crystal  space group  case  method  result
Ti₄CN₃  Cmmm, orthorhombic  -2% (001) biaxial strain  GFN1-xTB (tight binding)  total energy per atom referenced to zero strain 9.555 meV atom⁻¹; average in-plane stress (tensile positive) -8.756 GPa
Co₂GeSi  P2₁, monoclinic  ε_[010] = +1%, uniaxial  GGA-PBE  total energy per atom referenced to zero strain 0.748 meV atom⁻¹; σ_uniaxial (tensile > 0) 2.076 GPa
Zn₅Pt₃  Pmm2, orthorhombic  under biaxial strain of +1.5% in the (001) plane, other dimensions fixed  MACE-MPA-0 (machine-learned potential)  total energy per atom referenced to zero strain 5.501 meV atom⁻¹; average in-plane stress (tensile positive) 3.795 GPa
Cu₂O  Pn3̄m, cubic  under biaxial strain of +2.4% in the (001) plane, other dimensions fixed  GGA-PBEsol  total energy per atom referenced to zero strain 8.867 meV atom⁻¹; average in-plane stress (tensile positive) 5.712 GPa
MnFe2Ni9  P-3m1  +3% biaxial strain in the (0001) plane  PET-OMat-S (machine-learned potential)  total energy per atom referenced to zero strain 22.72 meV atom⁻¹; average in-plane stress (tensile positive) 10.20 GPa
4H-SiC  -  -1% (112̄0) biaxial strain  GGA-PBE  total energy per atom referenced to zero strain 3.648 meV atom⁻¹; average in-plane stress (tensile positive) -5.471 GPa
inverse Heusler AlCoMn₂  F4̄3m, cubic  +2.4% (001) biaxial strain  MACE-MPA-0 (machine-learned potential)  total energy per atom referenced to zero strain 7.104 meV atom⁻¹; average in-plane stress (tensile positive) 4.031 GPa
MoTe₂  -  isolated sheet, in-plane uniaxial ε = +3%, ⊥ shortest lattice translation  DFT-LDA  total energy per atom referenced to zero strain 8.324 meV atom⁻¹; in-plane uniaxial stress (+ tensile, − compressive) 2.491 N/m
SnSiO₄  Pmn2₁, orthorhombic  -2.4% (001) biaxial strain  GGA-PBE  total energy per atom referenced to zero strain 13.75 meV atom⁻¹; average in-plane stress (tensile positive) -8.784 GPa
WMoS2Se2  Cm  +2.4% shear strain between [010] and [001]  PET-MAD-S 1.6+D3(BJ) (machine-learned potential)  total energy per atom referenced to zero strain 2.836 meV atom⁻¹; shear stress 1.954 GPa
GaInPSb  P3m1, trigonal  +2.4% (0001) biaxial strain  GGA-PBEsol  total energy per atom referenced to zero strain 11.90 meV atom⁻¹; average in-plane stress (tensile positive) 2.893 GPa
Ga₂In₂As₃Sb  Cm, monoclinic  -4.5% (001) biaxial strain  GGA-PBEsol  total energy per atom referenced to zero strain 34.28 meV atom⁻¹; average in-plane stress (tensile positive) -4.513 GPa